DFT results

When Y5PtSe4 (space group I4/mmm) is calculated with PET-OMat-S (machine-learned potential), the K0 is 76 GPa.
When the (001) facet of YScGa (space group Pnma) (8.2 Å thick) is calculated with LDA, the work function φ is 3.08 eV.
When a Cu-on-Ni substitution in ScNi6Si6 (space group P-31m) (1-in-18 replacement) is calculated with SG4, the electronic density of states near the Fermi level (within about 0.4 eV) is 0.493 states/eV per atom.
When neutral interstitial C in Ca2Zn3Ga4Sn (space group P-4m2) (supercell size: 30 atoms) is calculated with r²SCAN, the electronic density of states near the Fermi level (within about 0.4 eV) is 0.263 states/eV per atom.
When a neutral Zr-site vacancy in MgZrRhIn (space group F-43m) (pure-element reservoirs, 32-atom supercell) is calculated with r²SCAN, the defect formation enthalpy ΔHf is 0.30 eV.
We ran PBEsol on SrPuO4 (space group R-3m) (remark: doubtful) and found that its calculated band gap is 0.00 eV.
We ran HISS on BaAu2SnS4 (space group I222) and found that its calculated minimum direct band gap is 2.571 eV and its hole conductivity effective mass (directional harmonic mean) is 0.577 m_e.
We ran r²SCAN on a Fe-on-Ir substitution in TiTaIr2Co4 (space group P4mm) (1-in-8 replacement) and found that its electronic density of states near the Fermi level (within about 0.4 eV) is 0.687 states/eV per atom, its spin polarisation in the vicinity of the Fermi level is -67.16 %, its total spin moment per cell is 18.58 Bohr magnetons and its maximum spin magnetic moment on a single atom is 2.591 Bohr magnetons.
When a thin film exposing the (100) face of HfRhSi (thickness ~13 Å, Ti replacing the outermost Hf atoms) is calculated with r²SCAN, the electronic density of states near the Fermi level (within about 0.2 eV) is 0.555 states/eV per atom.
When Sc6AlN7 (space group R-3m) is calculated with PET-OMat-S (machine-learned potential), the K0 is 199 GPa.
We ran PBEsol on a neutral Ga-on-P antisite in In2GaPSb2 (space group P3m1) (24-atom cell, from the pure elements) and found that its defect formation enthalpy ΔHf is 1.31 eV.
We ran LDA on Nb4SeS7 (space group P3m1) (remark: doubtful: it includes the strain energy of another functional's geometry) and found that its alloy formation enthalpy from the P-3m1 parent compounds NbSe2 and NbS2 is 0.427 meV atom⁻¹.
When YGaF6 (space group Fm-3m) is calculated with HSE06, the unit cell dimension a is 8.121 angstrom, the calculated density is 3.381 g/cm³, the mean distance to the closest neighbouring atom is 1.926 angstrom and the minimum distance between any two atoms is 1.891 angstrom.
When the (010) facet of Pb2CdSe2Te (space group Immm) (6.1 Å thick) is calculated with r²SCAN, the γ_surf is 0.15 J/m².
When CoNiSn4 (space group R-3m) is calculated with PBEsol, the lowest zone-center optical phonon frequency (negative if imaginary) is 78.58 cm-1.
When a neutral Zn antisite on the La site (17-fold site) in La3Au3Zn8 (space group P-1) (supercell size: 28 atoms) is calculated with r²SCAN, the mean radial displacement of the defect's first coordination shell (positive outward) is -0.079 angstrom and the largest host-atom relaxation distance is 0.505 angstrom.
When V2WRh (space group P4/mmm) is calculated with SevenNet-0 (machine-learned potential) (remark: without LO-TO splitting), the maximum zone-center phonon frequency (no LO-TO splitting) is 239 cm-1.
We ran r²SCAN on ordered Cd0.875Zn0.125Se0.125Te0.875 (space group Cm) and found that its unit cell dimension a is 7.895 angstrom, its b is 4.558 angstrom and its lattice parameter c is 29.96 angstrom.
When a Ni-on-Cu substitution in SrCu2O4 (space group I41/a) (1-in-8 replacement) is calculated with HSE06, the calculated largest energy gap near the Fermi level is 2.335 eV, the calculated HOMO-LUMO energy gap ΔEHL is 2.335 eV, the total spin moment per cell is 1 Bohr magnetons and the maximum spin magnetic moment on a single atom is 0.866 Bohr magnetons.
We ran r²SCAN on ordered Sr0.5Ca0.5MgCoGa2 (space group P4/mmm) and found that its unit cell dimension a is 4.609 angstrom, its lattice parameter c is 9.523 angstrom, its calculated density is 4.704 g/cm³, its mean distance to the closest neighbouring atom is 2.511 angstrom and its average distance from Ca to its 12 nearest neighbors is 3.265 angstrom.
We ran PET-MAD-S 1.6 (machine-learned potential) on Ta3WRu2 (space group P4/mmm) (remark: without LO-TO splitting) and found that its maximum zone-center phonon frequency (no LO-TO splitting) is 188 cm-1.
We ran LDA on the (010) facet of In3BiSe (space group P21/m) (8.9 Å thick) (remark: doubtful: it includes the strain energy of another functional's geometry) and found that its γ_surf is 0.40 J/m².
When Pb substituting for Ga in YGaAl2N4 (space group Pm) (1 in 4) is calculated with PET-OMat-S (machine-learned potential), the substitution energy is 3.50 eV.
We ran PBEsol on MnRh6Cd3In2 (space group Cmmm) and found that its average volume per atom is 15.7 Å^3/atom.
When the (001) facet of perovskite CaIrO3 (10.5 Å thick) is calculated with r²SCAN, the γ_surf is 1.64 J/m².
We ran vdW-DF-cx on Ga3PAs2 (space group Pm) and found that its calculated largest energy gap near the Fermi level is 0.947 eV and its calculated HOMO-LUMO energy gap ΔEHL is 0.947 eV.
We ran PBEsol on Ni substituting for Zr in c-Zr3N4 (space group I-43d) (1 in 12) and found that its calculated HOMO-LUMO energy gap ΔEHL is 0.000 eV.
When As substituting for Al in RuAl2 (space group I4/mmm) (1 in 18) is calculated with r²SCAN, the unit cell dimension a is 3.148 angstrom, the lattice parameter c is 8.359 angstrom, the average distance from the impurity site to the 14 nearest atoms is 2.816 angstrom and the lattice volume change on a per-atom basis is 0.646 %.
We ran MS-B86bl on a neutral Zn vacancy in Ca2RhZn3 (space group R-3m) (24-atom cell) and found that its electronic density of states near the Fermi level (within about 0.4 eV) is 0.548 states/eV per atom.
When Re substituting for W in LuWO4 (space group P2/c) (1 in 4) is calculated with r²SCAN (remark: doubtful: the average over energy may be far from the value at the Fermi level itself, and can even change the other way), the electronic density of states near the Fermi level (within about 0.4 eV) is 0.150 states/eV per atom and the spin polarisation in the vicinity of the Fermi level is -72.88 %.
We ran LDA on a Cu-on-Ge substitution in La4GeAs2 (space group I-42d) (1-in-4 replacement) (remark: doubtful: it includes the strain energy of another functional's geometry) and found that its substitution energy is 2.09 eV.
We ran PBEsol on the (11-20) facet of Pt2AuCu (space group R-3m) (12.4 Å thick) (remark: doubtful) and found that its electronic density of states near the Fermi level (within about 0.2 eV) is 0.748 states/eV per atom.